First-principles data

Compound & Case & Theory & Remark & Result \\
\hline
a-GaZnO (Ga:Zn = 2:1) & Ga atom (bonded to 4 O; 3.72 Å from the defect) at interstitial H (charge +1; as a hydroxyl; nearest metals Ga at 2.4 Å, Zn at 2.5 Å, Zn at 2.6 Å, Ga at 2.7 Å and Ga at 3.0 Å) & HSE06 on r²SCAN geometries & such values missed their lab check; a learned potential made the glass; includes a lasting rearrangement of the glass & ⁷¹Ga quadrupolar coupling constant C_Q 8.3 MHz \\
amorphous 5:1:3 indium-gallium-zinc oxide & O atom (bonded to 4 In and 1 Zn at 2.14 to 2.57 Å), no defects, quench #6 & LAK on r²SCAN geometries & such values missed their lab check; a learned potential made the glass & ¹⁷O quadrupole coupling constant (C_Q) -2.12 MHz \\